DFT results

According to PBEsol on HSE06 geometries, Si on Hf's site next to a vacancy of O in HfO2 [Pca21] (charge -1, spin 1/2, on the O site with 3 Hf at a mean 2.10 Å, about C1 symmetry, nucleus: Hf with 7 O at 2.07 to 2.26 Å, 3.15 Å from the atom with the most spin) (remark: the electron may be partly the host's own) has an integrated spin magnetization in the atom's Voronoi volume of 0.059 electrons.